First-principles data

Formula & Symmetry & Case & Method & Remark & Result \\
\hline
theta-Al2O3 & - & Hf_Al-Hf_Al associate, charge +1, spin 1/2, on the Al site with 6 O at a mean 1.93 Å and the Al site with 6 O at a mean 1.93 Å, about Cs symmetry, nucleus: O with 2 Al at 1.79 to 1.94 Å and 2 Hf at 2.15 to 2.16 Å, 2.15 Å from the atom with the most spin & PBEsol on HSE06 geometries & - & isotropic ¹⁷O hyperfine coupling a 3.00 MHz; axial ¹⁷O hyperfine coupling b (A∥ = a + 2b) -3.98 MHz; quadrupole coupling eQVzz/h of ¹⁷O -1.65 MHz; net spin on the atom (in its Voronoi cell) 0.068 electrons \\
chlorine-passivated Si0.5Ge0.5(100)-2×1 surface with a single Cl bonded to every dimer atom & - & etch step (*Ge)(*Si)(*SiCl)GeCl + H(g) → (*Ge)(*Si)GeHCl + *SiCl• (H• breaking the Ge-Si dimer bond, from the Ge side), at a site with one Ge that starts bonded to Cl at 2.16, Si at 2.41, Si at 2.47 and Ge at 2.44 Å, whose 2.47 Å bond breaks, 1.22 nm² cell & r2SCAN+rVV10 & one random arrangement of the alloy & change in the cell's outward dipole (with the products adsorbed, from the surface before the step) 0.06 e Å \\
uncoated rutile-phase SnO2(110) & - & ordered monolayer of the phosphonic acid C7H9O3P (R-PO(OH)2 → RPO3H* + H*, R = benzyl, H* on a surface anion), 4.66 molecules/nm², 2 per cell & rev-vdW-DF2 & sensitive to the slab's thickness; not every molecule is bonded to the surface; a proton has passed between the heads, so the equation gives their average form & mean number of bonds to the surface 1 per molecule; mean bond length from the molecule's O to the surface's Sn 2.08 Å \\
the gas-phase protolysis Ga(C2H5)2(NH2) + NH3 → Ga(C2H5)(NH2)2 + C2H6 & - & - & transition-state theory with Eckart tunneling on PW6B95-D3(BJ)//ωB97X-D3(BJ) & the same calculation in ωB97M-V missed its lab check on rates & log10 of the rate constant in cm³ molecule⁻¹ s⁻¹ (100 °C, high-pressure limit) -25.7; log10 of the rate constant in cm³ molecule⁻¹ s⁻¹ (200 °C, high-pressure limit) -23.2; log10 of the rate constant in cm³ molecule⁻¹ s⁻¹ (300 °C, high-pressure limit) -21.4; log10 of the rate constant in cm³ molecule⁻¹ s⁻¹ (400 °C, high-pressure limit) -20.1 \\
zinc-blende ZnSe & - & V_Se-V_Se associate, net charge +2 e & DFT-r2SCAN & - & Bader charge of Se (one atom 4.7 Å from the defect's centre) -0.78 e; Bader charge of Se (one atom 4.8 Å from the defect's centre) -0.79 e; Bader charge of Zn (one atom 4.9 Å from the defect's centre) 0.77 e; Bader charge of Se (one atom 5.2 Å from the defect's centre) -0.80 e; Bader charge of Se (one atom 5.9 Å from the defect's centre) -0.79 e \\
TiN(111) with NH adsorbed at 100% of the lattice positions that the next N atoms would occupy & - & surface N atom (bonded to H and 3 Ti, and to B of the adsorbate; donating 2 H bonds to N; 0.2 Å above the adsorbate-free surface's top heavy atom) beside intact adsorbed BF3, at a coverage of 1.08/nm² & r2SCAN+rVV10 & an idealized termination & bond length N-H 1.04 Å; shortest bond length N-Ti 2.16 Å; longest bond length N-Ti 2.20 Å; bond length N-B (to the adsorbate) 1.59 Å; shortest hydrogen-bond length from H to its acceptor (donated to N) 2.12 Å \\
short-circuited capacitor of tetragonal P4mm PbZr0.5Ti0.5O3(001) with Ni-terminated NiAl(001) electrodes & - & 16 cation planes thick, ending in (Zr,Ti)O2 below and PbO above, ordered alloy, CsCl-type NiAl strained to fit the film, abrupt single-domain model, polarized away from the top interface & LDA on r2SCAN+rVV10 geometries & not checked against measurements; carriers spilled into the film in r2SCAN+rVV10, so barriers and fields reflect a pinned band edge, not the interface & out-of-plane electric field in the film (negative if it opposes the polarization) -5.1 MV/cm \\
Si2Cl6 adsorbed on Ni-terminated δ-Ni2Si(100) (axes b < a < c) precovered with 22.9 Ni per nm² & - & simulation cell of 1.05 nm² in the surface plane & r2SCAN+rVV10//rev-vdW-DF2 & the same calculation in rev-vdW-DF2 missed its lab check on clean surfaces; may include the slab's own magnetism & adsorption energy (negative if bound) -1.54 eV; change in adsorption energy from the clean surface (positive if weaker) -0.20 eV \\
bare Ni(111) surface & - & surface Ni atom (bonded to 9 Ni, and to 2 C and Mo of the adsorbate; 0.1 Å above the adsorbate-free surface's top heavy atom) beside reacted Mo(CO)6 (split into C5MoO5 (on Ni) and CO (on Ni)), at a coverage of 1.20/nm² & RPBE ΔSCF on r2SCAN+rVV10 geometries & its lab check passed, but had no case like this; other products may be lower; about the mean of a spin-split line & core-level Ni 2p3/2 binding-energy shift (relative to the substrate's own line) 0.08 eV \\
amorphous PtAl2 & - & melt-quenched & DFT-PBEsol & a learned potential made the glass & density of states at the Fermi level 0.28 states/(eV atom); energy above the Fm-3m crystal 0.161 eV/atom \\
alpha-cristobalite SiO2 (101) surface carrying 4.9 × 10¹⁴ single silanols/cm² & - & band of the antisymmetric C-H stretch of CH2 bonded to C and Ru (2 modes per cell) at the reacting site after the step O-H* + Ru(EtCp)(dmpd) → O-Ru(dmpd)* + EtCpH (dmpd = 2,4-dimethylpentadienyl), lateral cell size 1.6 nm² & DFT-PBEsol & such values missed their lab check in r2SCAN+rVV10; the product may have lower forms & harmonic wavenumber (intensity-weighted mean) 3070 cm-1 \\
monoclinic HfO2 & - & W_Hf-V_O associate, on the 3-fold Hf-coordinated O site (mean O–Hf 2.08 Å), magnetic moment 2 μB in the +2 charge state and 1 μB in the +1 state, metastable configuration for charges +2 and +1 & DFT-r2SCAN & such values missed their lab check & relaxation energy (charge +2, from the geometry of charge +1) 0.93 eV; Huang Rhys factor (charge +2, from the geometry of charge +1) 34; effective phonon energy (charge +2, along the +2/+1 configuration coordinate) 21 meV; relaxation energy (charge +1, from the geometry of charge +2) 0.88 eV; Huang Rhys factor (charge +1, from the geometry of charge +2) 32; effective phonon energy (charge +1, along the +2/+1 configuration coordinate) 21 meV \\
amorphous Ga2O3 (a-Ga2O3) & - & O atom (bonded to 3 Ga; 2.48 Å from the defect) at interstitial H (charge -1; as H on metal; nearest metals Ga at 1.5 Å, Ga at 2.5 Å, Ga at 2.8 Å, Ga at 3.0 Å and Ga at 3.2 Å) & HSE06 on r2SCAN geometries & such values missed their lab check; a learned potential made the glass; usually not the lowest form at this charge; includes a lasting rearrangement of the glass & quadrupole coupling C_Q of ¹⁷O 6.11 MHz \\
wurtzite ZnO & P63mc, No. 186 & Cu_Zn-Ga_Zn associate, charge +1, spin 1/2, about C1 symmetry, nucleus: Zn with 4 O at 1.96 to 1.99 Å, 3.17 Å from the atom with the most spin & r2SCAN on HSE06 geometries & - & quadrupole coupling eQVzz/h of ⁶⁷Zn -3.63 MHz; net spin on the atom (in its Voronoi cell) 0.002 electrons \\
ZrSi2 & Cmcm, No. 63 & unsupported (001) film with a thickness of 1.83 nm, made, 10-layer slab at 300 K, current in the [1-10] direction & PBEsol + non-self-consistent spin-orbit coupling on rescaled r2SCAN geometries & not checked against measurements & ballistic conductance per width 4.27 G₀/nm; ballistic conductance per cross-sectional area 0.182 ×10¹⁵ S/m²; ratio to the bulk's ballistic conductance per area 0.755; ratio to the bulk's conductivity (at the same constant relaxation time) 0.423 \\
diamond cubic Si & - & Pt_Si-Na_i associate, charge 0, spin 1/2, about C1 symmetry, nucleus: Si with 3 Si at 2.28 to 2.50 Å, 1 Pt at 2.37 Å and 1 Na at 2.56 Å, 2.37 Å from the atom with the most spin & DFT-HSE06 & the ground state is unsure; the isotropic part lacks core polarization & isotropic ²⁹Si hyperfine coupling a -26.4 MHz; axial ²⁹Si hyperfine coupling b (A∥ = a + 2b) -4.81 MHz \\
4H-SiC & - & Cl_C-V_Si associate, minimum-energy configuration at every charge state & DFT-HSE06 & not checked against measurements & lowest principal value of the elastic dipole (positive if it expands the crystal) (charge -1, Fermi level at the valence band top) 4.7 eV; middle principal value of the elastic dipole (positive if it expands the crystal) (charge -1, Fermi level at the valence band top) 13.1 eV; highest principal value of the elastic dipole (positive if it expands the crystal) (charge -1, Fermi level at the valence band top) 16.2 eV \\
Si on Hf's site near the interface of orthorhombic Hf0.5Zr0.5O2(100) on amorphous SiO2 & - & 4.5 Å into the orthorhombic Hf0.5Zr0.5O2 from interface 1, at a site bonded to 7 O & TASK & one site in one model; a metastable level in HSE06; the same calculation in HSE06 missed its lab check & transition level above valence band of orthorhombic Hf0.5Zr0.5O2 (0/-1) 4.84 eV; transition level above valence band of orthorhombic Hf0.5Zr0.5O2 (-1/-2) 4.69 eV \\
CH3CH2I* → CH3CHI* + H* on Rh(111) already carrying 9.9 × 10¹⁴ CO/cm² & - & simulation cell of 1.01 nm² in the surface plane & optB88-vdW//rev-vdW-DF2 & the same calculation in rev-vdW-DF2 missed its lab check on clean surfaces' barriers; the clean surface's value is doubtful & energy of the transition state less that on the clean surface, both relative to the gas 1.34 eV \\
a-InGaZnO (In:Ga:Zn = 2:3:1) & - & O atom (neighbours Ga at 1.89 Å (which has 4 O), In at 2.08 Å (6 O), In at 2.12 Å (6 O); 3.74 Å from the defect) at interstitial H (charge -1; as H on metal; nearest metals Ga at 1.9 Å, Ga at 2.0 Å, In at 2.0 Å, Zn at 2.6 Å and In at 3.3 Å) & LAK on r2SCAN geometries & such values missed their lab check; a learned potential made the glass; usually not the lowest form at this charge & quadrupole coupling C_Q of ¹⁷O 4.09 MHz; field-gradient asymmetry η 0.51 \\
SiO2 on 4H-SiC(0001) and (000-1) & - & C atom (bonded to 1 C at 1.52 Å and 3 Si at 1.97 to 1.98 Å; 1.6 Å from the defect's centre; 5.9 Å into the 4H-SiC from the interface at the C face (000-1) of 4H-SiC) at a Si vacancy (charge +2; 6.4 Å into the 4H-SiC from the interface at the C face (000-1) of 4H-SiC) in a stack & HSE06 ΔSCF & atoms' shifts narrowly missed their lab check; one small model of the interface; atoms move off their sites & core-level C 1s binding-energy shift (relative to the mean line inside the 4H-SiC without the defect) 1.86 eV \\
zinc-blende InP & F-43m, No. 216 & point defect In_P, charge +3, spin 1/2, about Cs symmetry, nucleus: P with 4 In at 2.54 to 2.56 Å, 7.39 Å from the atom with the most spin, mean of 2 alike & r2SCAN on HSE06 geometries & this charge is never the stable one & net spin on the atom (in its Voronoi cell) 0.018 electrons \\
GaN & P63mc, No. 186 & Ga-site Be at an a-type TED, Burgers vector 1/3⟨11-20⟩, line along [0001], glide plane (1-100), core structure: 5/7 ring, one defect per 10.4 Å of line & HSE06 on r2SCAN geometries & the same calculation in r2SCAN missed its lab check in Si & binding energy to the dislocation (positive if they attract, Fermi level 51% of the way up the gap, charge +1 at the core and -1 in the bulk) 2.07 eV; binding energy to the dislocation (positive if they attract, charge -1) 1.08 eV \\
amorphous InGaZnO4 generated with a cooling rate of 3 K/ps & - & O atom (bonded to 1 In, 1 Ga and 1 Zn; 2.54 Å from the defect) at interstitial H (charge +1; as a hydroxyl; nearest metals Ga at 2.2 Å, Zn at 2.4 Å, Zn at 2.4 Å, Zn at 2.5 Å and In at 2.7 Å) & DFT-r2SCAN & not checked against measurements; a learned potential made the glass; without the cell's charged background, about 0.2 eV higher per unit of positive charge; with the core hole its sign may differ & initial-state O 1s binding-energy shift (relative to its element's mean in the defect-free film) -0.24 eV; initial-state O 1s binding-energy shift (relative to the same atom without the defect) 0.05 eV \\